First-principles data

Crystal & Symmetry & System & Functional & Remark & Result \\
\hline
Sr3Ti5O12 & C2/c & - & r2SCAN+U & - & effective electron mass in the a direction 2.1 m0; m_e* (⊥ ab) 9.2 m0; electron effective mass along [010] 21 m0 \\
Fr2MnI5 & I4mm & - & r2SCAN+U+rVV10 & - & m* of holes parallel to the (001) plane 1.1 m0; m_h* (∥ c) 0.95 m0 \\
Ba6Rh2Te & P-31m & - & r2SCAN meta-GGA & - & fractional change in magnetic moment per fractional change in volume -0.83; hydrostatic bulk modulus 19.5 GPa \\
MnH2Se2 & C2/m & - & r2SCAN+rVV10 & - & H quadrupolar coupling magnitude 0.223 MHz; frequency of the uppermost H NQR line 0.167 MHz; zz component of the Se electric-field-gradient tensor in its principal axis system -4.04 ×10²¹ V/m²; electric field gradient asymmetry η at the selenium nucleus 0.00 \\
NiIrSbO6 & P42nm & 193Ir Mössbauer spectroscopy & r2SCAN meta-GGA & - & Ir Mössbauer isomer shift with respect to iridium metal -0.22 mm/s \\
SrSn2F6 & C2/c & - & r2SCAN meta-GGA & elastically unstable & calculated density 4.76 g/cm3 \\
La6InSn & P4/mmm & - & r2SCAN meta-GGA & - & intraband plasma frequency 3.36 eV; rms band velocity at the Fermi level 3.58 ×10⁵ m/s; bulk resistivity × electron mean free path 16.6 ×10⁻¹⁶ Ω m²; ħω_p,min 3.35 eV; maximum plasma energy ħω_p 3.37 eV; product of resistivity and electron mean free path along the most favourable axis 16.6 ×10⁻¹⁶ Ω m² \\
ThOsH6 & R-3m & - & r2SCAN meta-GGA & - & average partial charge on thorium by Bader partitioning 2.39 e; average partial charge on osmium by Bader partitioning 0.07 e; average partial charge on hydrogen by Bader partitioning -0.41 e \\
VWMoRu & F-43m & - & r2SCAN meta-GGA & - & average partial charge on vanadium by Bader partitioning 1.03 e; average partial charge on tungsten by Bader partitioning 0.20 e; average partial charge on molybdenum by Bader partitioning -0.15 e; average partial charge on ruthenium by Bader partitioning -1.08 e \\
Ho3Cu4Sn4 & Immm & - & r2SCAN meta-GGA & - & average partial charge on holmium by Bader partitioning 1.54 e; average partial charge on copper by Bader partitioning -0.36 e; average partial charge on tin by Bader partitioning -0.79 e \\
LiAcTeO5 & C2/c & - & r2SCAN meta-GGA & - & m*_DOS (electrons) 0.58 m0; conduction-band effective DOS at 300 K 1.1e+19 cm^-3; E_CB2 − E_CB1 1.51 eV; hole mass 3.9 m0; m*_DOS,h 8.0 m0; effective density of states for holes at T = 300 K 5.7e+20 cm^-3 \\
LaIr2Sn2 & P21/m & 193Ir Mössbauer spectroscopy & r2SCAN meta-GGA & - & mean isomer shift δ with respect to metallic iridium 0.28 mm/s \\